formula, space group, system, functional, remark, result
Zr2TiSiO8, I-4m2, -, MACE-MPA-0 (machine-learned potential), -, GH 71.29 GPa; modulus of elasticity (Hill average) 190.6 GPa; elastic constant C11 332.7 GPa; elastic constant C12 71.88 GPa; elastic constant C13 137.6 GPa; elastic constant C33 424.1 GPa
SmFe2Pb2, I4/mmm, -, SevenNet-0 (machine-learned potential), -, heat of formation 0.12 eV/atom
VCrP8, C2, -, PET-OMat-S (machine-learned potential), -, compression modulus 111 GPa
Ag3TaSb2O9, P-3m1, -, MACE-MPA-0+D3(BJ) (machine-learned potential), -, lowest optical phonon frequency at Γ (imaginary shown as negative) -133.1 cm-1
MnFe2Al, I4/mmm, -0.75% biaxial strain in the (100) plane, PBE, -, maximum site-projected spin moment 2.067 μ_B
InAlPAs, R3m, +1% biaxial strain in the (10-10) plane, HSE06@PBE, -, calculated lowest direct band-gap energy E_dir 1.325 eV
LaYAl2O6, I-42m, -1.6% uniaxial strain along [100], PBEsol, -, orientationally averaged effective hole mass (harmonic average) 0.978 m0; strain energy 2.649 meV atom⁻¹; σ_uniaxial (tensile > 0) -5.137 GPa
CdZnGa4O8, F-43m, -, PBEsol, doubtful, orientationally averaged effective hole mass (harmonic average) 1.892 m0
CuGaSiO4, C2/m, -, LAK, doubtful: it includes the strain energy of another functional's geometry, heat of formation -1.94 eV/atom
ScCuTe2, P3m1, -, PBE, -, lowest optical phonon frequency at Γ (imaginary shown as negative) 66.91 cm-1
TiZr5N6, P-6m2, -, optB88-vdW, -, D(E) averaged from about 0.4 eV below to about 0.4 eV above EF 0.306 states/eV per atom
Mn3Co2Ni, P4/mmm, -0.8% biaxial strain in the (001) plane, MEAM (force field), -, atomic volume 11.4 Å3/atom
rutile NbO2, P42/mnm, -, SCAN, -, D(E) averaged from about 0.2 eV below to about 0.2 eV above EF 0.472 states/eV per atom
WS3, Pm-3m, -, r2SCAN, -, D(E) averaged from about 0.2 eV below to about 0.2 eV above EF 0.601 states/eV per atom; ⟨vF⟩ 5.676 10⁵ m/s
WMoS2Se2, -, "atomically thin sheet, +1.5% biaxial strain in its plane", Stillinger-Weber (force field), -, strain energy 5.843 meV atom⁻¹; avg. in-plane σ2D (tension > 0) 2.019 N/m
KLaZr2O6, Amm2, -, SevenNet-0+D3(BJ) (machine-learned potential), -, atomic volume 14.5 Å3/atom